Calculated properties

Formula & Symmetry & System & Method & Remark & Result \\
\hline
ReAl$_{6}$ & Cmcm & (011)-oriented single crystal, current in the (011) plane at 90° to [100], completely diffuse boundary scattering at the surfaces & r2SCAN + a Boltzmann size-effect model & not checked against measurements; its bulk resistivity comes from a calculation that missed its lab check & electrical resistivity at T = 295 K for a square cross-section interconnect line with 5 nm width 82.8 μΩ-cm; electrical resistivity at T = 295 K for a square cross-section interconnect line with 10 nm width 61.5 μΩ-cm; electrical resistivity at T = 295 K for a square cross-section interconnect line with 20 nm width 50.8 μΩ-cm \\
a free-standing (100) film of 8 cation layers cut from tetragonal (P42/nmc) ZrO2 & - & indexed on a 3.6 × 3.6 × 5.2 Å cell, with 3 HF taken up on each face per 37 Å² cell & r2SCAN+rVV10 & not checked against measurements; it may have no barrier to the lower form; sensitive to the arrangement of H; only metastable & average bond length d$_{avg}$ in cation layer 1 counted from the side where the vacuum level is higher 2.081 Å; average bond length d$_{avg}$ in cation layer 2 counted from the side where the vacuum level is higher 2.159 Å; average bond length d$_{avg}$ in cation layer 3 counted from the side where the vacuum level is higher 2.166 Å; average bond length d$_{avg}$ in cation layer 4 counted from the side where the vacuum level is higher 2.159 Å; average bond length d$_{avg}$ in cation layer 5 counted from the side where the vacuum level is higher 2.138 Å; average bond length d$_{avg}$ in cation layer 6 counted from the side where the vacuum level is higher 2.133 Å \\
tBuNHNH2 adsorbed on bare Cu(111) & - & molecular adsorption, coverage 1.14 nm⁻² & rev-vdW-DF2 & the same calculation in r2SCAN+rVV10 missed its lab check & adsorption energy E$_{ads}$ (negative = exothermic) -1.11 eV \\
β-Si$_{3}$N$_{4}$ & - & As interstitial defect, charge state +2, 1 unpaired electron, free-carrier scattering neglected, defect concentration 1 × 10²⁰ cm⁻³ & r2SCAN + T-matrix and Boltzmann transport & this method missed its lab check on dopants that give free carriers; the defect's scattering is probably a little low; leaves out scattering by the defect's spin or reorientation; this method makes the pure crystal's conductivity far too high; rough, as an atom is too loosely held to be harmonic & mean phonon-defect scattering rate τ⁻¹ at 2 THz from the force-constant perturbation V$_{K}$ alone 0.44 ns⁻¹; mean phonon-defect scattering rate τ⁻¹ at 3 THz from the force-constant perturbation V$_{K}$ alone 4.1 ns⁻¹; mean phonon-defect scattering rate τ⁻¹ at 4 THz from the force-constant perturbation V$_{K}$ alone 5.9 ns⁻¹; mean phonon-defect scattering rate τ⁻¹ at 6 THz from the force-constant perturbation V$_{K}$ alone 49 ns⁻¹; mean phonon-defect scattering rate τ⁻¹ at 8 THz from the force-constant perturbation V$_{K}$ alone 130 ns⁻¹; mean phonon-defect scattering rate τ⁻¹ at 12 THz from the force-constant perturbation V$_{K}$ alone 130 ns⁻¹ \\
Ga$_{2}$O$_{3}$ in the amorphous phase & - & Ga atom (bonded to 5 O at 1.90 to 2.01 Å) (the lower in coupling of 2 such), no defects, quench #4 & DFT-r2SCAN & such values missed their lab check; a learned potential made the glass & ⁷¹Ga QCC (C_Q) 10.8 MHz; asymmetry parameter η of the electric field gradient tensor 0.34 \\
gas-phase reaction SiCl(CH3)3 + Si(NH2)3 → Si(CH3)3 + SiCl(NH2)3 & - & second reactant: a molecular model of a K centre, which is a threefold Si with an unpaired electron; surface modeled: silicon nitride & ωB97X-D3(BJ) & - & entropy of reaction at 298 K and 1 bar -3.2 J/(mol K); vibrational zero-point term in Δ$_{r}$H 1.8 kJ mol⁻¹ \\
ZnO & - & pair made of a N substitutional on O and a N substitutional on O, lowest-energy configuration for each charge state & HSEsol & not checked against measurements & minimum eigenvalue of the elastic dipole tensor P(q = +2), electron chemical potential at the VBM (positive for a defect that expands the host) 10.3 eV; middle of the three eigenvalues of the elastic dipole P, charge state q = +2, Fermi level pinned at the VBM, P > 0 for expansion 12.8 eV; P$_{max}$(q = +2, E$_{F}$ = E$_{VBM}$), largest eigenvalue of the elastic dipole tensor (positive = expansion) 14.0 eV \\
clean ruthenium (0001) surface & - & reaction Cl* + SiH3* → SiH3Cl (ligand's removal by a reducing agent's fragment; following SiH3Cl → SiH3* + Cl*; the grafted Si is bonded to three Ru of the surface), slab model with a 1.01 nm² lateral cell & rev-vdW-DF2//r2SCAN+rVV10 & not checked against measurements; other bonds change too & overall reaction energy, products separated 3.51 eV; ΔE$_{rxn}$ (adsorbed products, before desorption) 0.49 eV; E$_{des}$ (product) 3.02 eV \\